First-principles data

We ran rev-vdW-DF2 on the elementary step NH3* + Cl* → NH2* + HCl* on Mo(321) (remark: the barrier may be too low, as DFT didn't follow the whole path) and found that its N-H bond length in the transition state (breaking bond) is 2.26 Å, its transition-state H–Cl distance for the bond being formed is 1.32 Å, its ν_imag of the transition state (magnitude, slab frozen) is 328 cm⁻¹, its net atomic Bader charges summed over the adsorbate in the transition state is -0.56 e and its zero-point energy correction to the forward activation energy is -0.15 eV.
We ran rev-vdW-DF2 on the reaction Ta((CH3)3CNH)(NH3)* → Ta((CH3)3CN)(NH3)* + H* on N-terminated ε-TaN(10-11) (remark: the barrier may be too low, as DFT didn't follow the whole path) and found that its N-H bond length in the transition state (breaking bond) is 1.35 Å, its ν_imag of the transition state (magnitude, slab frozen) is 1109 cm⁻¹, its net atomic Bader charges summed over the adsorbate in the transition state is 0.85 e and its zero-point energy correction to the forward activation energy is -0.12 eV.
When the reaction Mo((CH3)3CN)2(NH2)* → Mo((CH3)3CN)2(NH)* + H* on Mo/N-terminated β-Mo2N(001) is calculated with rev-vdW-DF2 (remark: the program warned about an electronic state), the N-H bond length in the transition state (breaking bond) is 1.43 Å, the ν_imag of the transition state (magnitude, slab frozen) is 1300 cm⁻¹, the net atomic Bader charges summed over the adsorbate in the transition state is -1.19 e and the zero-point energy correction to the forward activation energy is -0.23 eV.
We ran rev-vdW-DF2 on the reaction Ti(NH3)I* → Ti(NH2)I* + H* on N/Ti-terminated TiN(100) and found that its N-H bond length in the transition state (breaking bond) is 1.34 Å, its ν_imag of the transition state (magnitude, slab frozen) is 1364 cm⁻¹, its net atomic Bader charges summed over the adsorbate in the transition state is 0.27 e and its zero-point energy correction to the forward activation energy is -0.13 eV.